DFT results

crystal, space group, case, theory, "distance from the Sn atom to its nearest neighbour, Te (charge +2) [Å]", displacement of the Sn atom from the lattice site (charge +2) [Å]
cubic ordered Mg0.75Cd0.25Te, P-43m, "Sn-for-Cd substitution, alloy with an ordered atomic arrangement", r2SCAN+rVV10, 2.79, 0.01